{"compound": "(101) surface of α-cristobalite SiO2 with 4.9 single Si-OH groups per nm²", "system": "MoO2Cl2 adsorbed on a full inhibitor layer of (dimethylamino)trimethylsilane (bound by SiMe3(NMe2) + H* → SiC3H9* + C2H7N; 2.5 per nm²), less one molecule per cell,, 1.63 nm² cell, gas at 10 Pa", "method": "transition-state theory on rev-vdW-DF2//r2SCAN+rVV10", "remark": "not checked against measurements; with estimated vibrations", "log10 of the equilibrium fractional coverage by the intact molecule, ignoring reactions (400 °C)": -9.7}
{"compound": "hydroxylated m-ZrO2(-111), bridging OH coverage 4.5 nm⁻²", "system": "tetrakis(dimethylamido)hafnium adsorbed on a full inhibitor layer of butylphosphonic acid (bound by BuPO3H2 + OH* → PC4H10O3* + H2O; 4.5 per nm²), less one molecule per cell,, 1.33 nm² cell, gas at 10 Pa", "method": "transition-state theory on r2SCAN+rVV10", "remark": "not checked against measurements; the reference layer relaxed to a lower form; with estimated vibrations", "log10 of the equilibrium fractional coverage by the intact molecule, ignoring reactions (250 °C)": -8.1}
{"compound": "amorphous Si3N4 with 4.3 NH2 and 4.3 NH per nm²", "system": "trichloro(cyclopentadienyl)hafnium adsorbed on a full inhibitor layer of acetic acid (bound by AcOH + NH2* → C2H3O2* + NH3; 4.3 per nm²), 1.16 nm² cell, gas at 10 Pa", "method": "transition-state theory on optB88-vdW//r2SCAN+rVV10", "remark": "not checked against measurements; one patch of a glass that a learned potential made; the slab has a lower form; with estimated vibrations", "log10 of the equilibrium fractional coverage by the intact molecule, ignoring reactions (250 °C)": -6.8}
{"compound": "amorphous Al2O3 with 7.2 OH/nm²", "system": "MoOCl4 adsorbed on a full inhibitor layer of (dimethylamino)trimethylsilane (bound by SiMe3(NMe2) + H* → SiC3H9* + C2H7N; 2.7 per nm²), 1.11 nm² cell, gas at 10 Pa", "method": "transition-state theory on rev-vdW-DF2//r2SCAN+rVV10", "remark": "not checked against measurements; one patch of a glass that a learned potential made; the slab has a lower form; with estimated vibrations", "log10 of the equilibrium fractional coverage by the intact molecule, ignoring reactions (400 °C)": -9.0}
{"compound": "bare Cu(111)", "system": "MoCl5 adsorbed on a full inhibitor layer of acetylacetone (enol) (bound by Hacac → C5H7O2* + ½ H2; 2.7 per nm²), less one molecule per cell,, 1.48 nm² cell, gas at 10 Pa", "method": "transition-state theory on optB88-vdW//r2SCAN+rVV10", "remark": "not checked against measurements; with estimated vibrations", "log10 of the equilibrium fractional coverage by the intact molecule, ignoring reactions (400 °C)": 0.0}
{"compound": "Cu2O(100) surface bearing 5.6 bridging OH groups per nm², representing the native oxide of copper", "system": "HfCl4 adsorbed on a full inhibitor layer of (dimethylamino)trimethylsilane (bound by SiMe3(NMe2) + H* → SiC3H9* + C2H7N; 2.8 per nm²), less one molecule per cell,, 1.43 nm² cell, gas at 10 Pa", "method": "transition-state theory on optB88-vdW//r2SCAN+rVV10", "remark": "not checked against measurements; with estimated vibrations", "log10 of the equilibrium fractional coverage by the intact molecule, ignoring reactions (250 °C)": 0.0}
{"compound": "bare ruthenium(0001)", "system": "tetrakis(dimethylamido)hafnium adsorbed on a full inhibitor layer of hexafluoroacetylacetone (enol) (bound by Hhfac → C5HO2F6* + ½ H2; 2.5 per nm²), 1.57 nm² cell, gas at 10 Pa", "method": "transition-state theory on r2SCAN+rVV10", "remark": "not checked against measurements; with estimated vibrations", "log10 of the equilibrium fractional coverage by the intact molecule, ignoring reactions (250 °C)": -7.7}
{"compound": "bare tungsten(110)", "system": "Si2Cl6 adsorbed on a full inhibitor layer of (dimethylamino)trimethylsilane (bound by SiMe3(NMe2) → SiC5H14N* + ½ H2; 2.0 per nm²), 1.48 nm² cell, gas at 10 Pa", "method": "transition-state theory on optB88-vdW//r2SCAN+rVV10", "remark": "not checked against measurements; it binds more strongly between the inhibitors; with estimated vibrations", "log10 of the equilibrium fractional coverage by the intact molecule, ignoring reactions (400 °C)": -8.8}
{"compound": "bare Mo(110)", "system": "MoO2Cl2 adsorbed on a full inhibitor layer of methanethiol (bound by MeSH → CH3S* + ½ H2; 7.8 per nm²), less one molecule per cell,, 1.54 nm² cell, gas at 10 Pa", "method": "transition-state theory on rev-vdW-DF2//r2SCAN+rVV10", "remark": "not checked against measurements; the inhibitors move aside, over an unknown barrier; with estimated vibrations", "log10 of the equilibrium fractional coverage by the intact molecule, ignoring reactions (400 °C)": 0.0}
{"compound": "amorphous HfO2 with 6.7 OH/nm²", "system": "H2O adsorbed on a full inhibitor layer of methanesulfonic acid (bound by MeSO3H + OH* → CH3SO3* + H2O; 4.2 per nm²), 1.19 nm² cell, gas at 10 Pa", "method": "transition-state theory on ωB97M-V//r2SCAN+rVV10", "remark": "r2SCAN+rVV10 missed its lab check on layers' densities and losses; one patch of a glass that a learned potential made", "log10 of the equilibrium fractional coverage by the intact molecule, ignoring reactions (250 °C)": -3.0}
{"compound": "bare TiN(100)", "system": "tricarbonyl(2,3-dimethylbutadiene)ruthenium adsorbed on a full inhibitor layer of pyridine (bound by pyridine → C5H4N* + ½ H2; 4.5 per nm²), less one molecule per cell,, 1.78 nm² cell, gas at 10 Pa", "method": "transition-state theory on r2SCAN+rVV10", "remark": "not checked against measurements; its electronic state is in doubt; with estimated vibrations", "log10 of the equilibrium fractional coverage by the intact molecule, ignoring reactions (250 °C)": -10.6}
{"compound": "clean (001) surface of C54-type TiSi2", "system": "tricarbonyl(trimethylenemethane)ruthenium adsorbed on a full inhibitor layer of acetylacetone (enol) (bound by Hacac → C5H7O2* + H*; 2.6 per nm²), 1.57 nm² cell, gas at 10 Pa", "method": "transition-state theory on optB88-vdW//r2SCAN+rVV10", "remark": "not checked against measurements; the slab has a lower form; with estimated vibrations", "log10 of the equilibrium fractional coverage by the intact molecule, ignoring reactions (250 °C)": -7.2}
{"compound": "bare Si(100), with buckled dimers (p(2×2))", "system": "SiH4 adsorbed, 1.18 nm² cell, gas at 10 Pa", "method": "transition-state theory on optB88-vdW//r2SCAN+rVV10", "remark": "not checked against measurements", "log10 of the equilibrium fractional coverage by the intact molecule, ignoring reactions (250 °C)": -7.0}
{"compound": "wurtzite CoO(0001) with 5.7 bridging OH per nm² (a model of cobalt's native oxide)", "system": "bis(ethylcyclopentadienyl)ruthenium adsorbed on a full inhibitor layer of acetic acid (bound by AcOH + OH* → C2H3O2* + H2O; 5.7 per nm²), less one molecule per cell,, 1.40 nm² cell, gas at 10 Pa", "method": "transition-state theory on optB88-vdW//r2SCAN+rVV10", "remark": "not checked against measurements; this method nearly closes the oxide's gap; with estimated vibrations", "log10 of the equilibrium fractional coverage by the intact molecule, ignoring reactions (250 °C)": -5.6}
{"compound": "bare cobalt(0001)", "system": "MoO2Cl2 adsorbed on a full inhibitor layer of acetic acid (bound by AcOH → C2H3O2* + ½ H2; 6.8 per nm²), less one molecule per cell,, 1.47 nm² cell, gas at 10 Pa", "method": "transition-state theory on optB88-vdW//r2SCAN+rVV10", "remark": "not checked against measurements; the inhibitors move aside, over an unknown barrier; with estimated vibrations", "log10 of the equilibrium fractional coverage by the intact molecule, ignoring reactions (400 °C)": -3.7}
{"compound": "bare platinum(111)", "system": "tetrakis(dimethylamido)hafnium adsorbed on a full inhibitor layer of butanethiol (bound by BuSH → C4H9S* + ½ H2; 5.4 per nm²), less one molecule per cell,, 1.67 nm² cell, gas at 10 Pa", "method": "transition-state theory on r2SCAN+rVV10", "remark": "not checked against measurements; with estimated vibrations", "log10 of the equilibrium fractional coverage by the intact molecule, ignoring reactions (250 °C)": -8.8}